First-principles data

## CdHgSSe(11-20) surface in P3m1, thickness t = 6.3 Å
revPBE results
electron affinity: 3.93 eV

## Ba2NbS6Ti(10-10) surface in P-3m1, thickness t = 17.5 Å
DFT (PBE) results
E_vac − EF: 3.68 eV